Computed values

| Crystal | Space group | Method | Remark | Result | measured |
|---|---|---|---|---|---|
| Mo2NaO4 | #2 | r2SCAN+rVV10 | - | calculated least direct gap 0.49 eV | - |
| K2HgSnSe4 | I-42m | hybrid DFT (HSE06) | - | calculated least direct gap 2.45 eV; density 5.00 g/cm³; energy above competing phases 3 meV/atom | K2HgSnSe4 (tetragonal): density = 5.237 g/cm³ (203 K, X-ray density) |
| FeVO4H2 | #43 | hybrid DFT (HSE06) | - | calculated least direct gap 2.46 eV; density 4.38 g/cm³ | - |
| MgSiAsP | I212121 | hybrid DFT (HSE06) | - | calculated least direct gap 1.86 eV | - |
| Ta3Cl7 | Cmce | hybrid DFT (HSE06) | - | calculated least direct gap 1.83 eV | - |
| HgCa2Sb2 | #36 | hybrid DFT (HSE06) | - | calculated least direct gap 0.73 eV; density 5.86 g/cm³; energy above competing phases -34 meV/atom | - |
| SnNaRbS2 | #62 | hybrid DFT (HSE06) | - | calculated least direct gap 1.21 eV | - |
| γ-sodium fluoroberyllate | - | hybrid DFT (HSE06) | - | calculated least direct gap 9.26 eV | - |
| VLiNa2H6 | #14 | DFT (r2SCAN) | - | calculated least direct gap 0.99 eV | - |
| Dion–Jacobson Ta2NdCsO7 | #123 | hybrid DFT (HSE06) | 4f levels left out | calculated least direct gap 4.03 eV | - |
| FeMn2LiO4 | #82 | hybrid DFT (HSE06) | - | calculated least direct gap 2.64 eV | - |
| SrCrO4 | I41/a | hybrid DFT (HSE06) | - | calculated least direct gap 3.93 eV | - |